DFT results

Calculations on As8O32PbSr3Zr4 [C2/m] (no spin) with r2SCANh yield a density of 4.50 g/cc.
With PBEsol, we obtain for WC-type BRu a density of 9.37 g/cc, an E_hull (compound itself excluded from the hull) of -54 meV/atom and a DOS(E_F) of 0.26 per eV per atom.
Calculations on Pb8Zr5Ti3O24 [Pm] with r²SCAN yield a density of 7.85 g/cc, an E_hull (compound itself excluded from the hull) of 35 meV/atom and a cohesive energy of 5.96 eV/atom.
Calculations on La4O18RuSi5 [P1] with r²SCAN yield a density of 4.54 g/cc, an E_hull (compound itself excluded from the hull) of 130 meV/atom and a cohesive energy of 6.51 eV/atom.
Calculations on As2CdO8Zr [C2/m] with r2SCAN+rVV10 yield a density of 4.88 g/cc, an E_hull (compound itself excluded from the hull) of 59 meV/atom and a cohesive energy of 5.01 eV/atom.
Calculations on AlCuTa [Amm2] with r²SCAN yield a density of 10.47 g/cc, an E_hull (compound itself excluded from the hull) of 36 meV/atom, a cohesive energy of 5.44 eV/atom and a DOS(E_F) of 0.40 per eV per atom.
Calculations on AgBO4Zn2 [P2_1/c] with r²SCAN yield a density of 5.17 g/cc, an E_hull (compound itself excluded from the hull) of 61 meV/atom and a cohesive energy of 4.54 eV/atom.
Calculations on CdFeRh2 [P4/mmm] with r²SCAN yield a density of 10.48 g/cc, an E_hull (compound itself excluded from the hull) of 0 meV/atom, a cohesive energy of 4.39 eV/atom and a DOS(E_F) of 0.28 per eV per atom.
With r2SCAN+rVV10, we obtain for Hg2SrTe3 [Cc] a density of 7.05 g/cc, an E_hull (compound itself excluded from the hull) of 118 meV/atom and a cohesive energy of 2.47 eV/atom.
With PBEsol, we obtain for o-B3Ni4 a density of 7.77 g/cc, an E_hull (compound itself excluded from the hull) of -20 meV/atom and a DOS(E_F) of 0.41 per eV per atom. In experiments on it, the density is 7.55 g/cm³ (o-B3Ni4, orthorhombic).
With r2SCAN+rVV10, we obtain for B2Fe2Ta [Cmmm] a density of 10.37 g/cc, an E_hull (compound itself excluded from the hull) of 121 meV/atom, a cohesive energy of 6.55 eV/atom and a DOS(E_F) of 0.36 per eV per atom.
Calculations on Ag2CdGaSe4 [Pmn2_1] with r2SCAN+rVV10 yield a density of 5.79 g/cc, an E_hull (compound itself excluded from the hull) of 65 meV/atom, a cohesive energy of 3.09 eV/atom and a DOS(E_F) of 0.52 per eV per atom.